Computed values

K$_2$ZrWS$_6$ [P4/mmm] was studied in PET-MAD-S 1.6 (machine-learned potential), where its shear modulus (Hill average) equals 41.39 GPa, its Young's modulus (Hill average) equals 105.7 GPa, its elastic constant C11 equals 175.3 GPa, its elastic constant C12 equals 36.64 GPa, its elastic constant C13 equals 31.38 GPa and its elastic constant C33 equals 160.7 GPa.

GaBNSb [P$\bar{6}$m2] was studied in r2SCAN+D3(BJ), where its density of states within about 0.2 eV of the Fermi level equals 0.044 states/eV per atom.